{"formula": "Li₂IBr", "sg": "P4/mmm", "xc": "r2SCAN", "remark": "doubtful: it includes the strain energy of another functional's geometry", "ΔE_mix vs. Fm3̄m LiBr and Fm3̄m LiI [meV/atom]": 27.43}
{"formula": "Li₄IBr₃", "sg": "Pm3̄m", "xc": "vdW-DF", "remark": "doubtful: it includes the strain energy of another functional's geometry", "ΔE_mix vs. Fm3̄m LiBr and Fm3̄m LiI [meV/atom]": 19.27}